Simulation summary

r2SCAN+rVV10 run on orthorhombic RbLuSiS4 [#62] finished: formation energy per atom = -1.6 eV/atom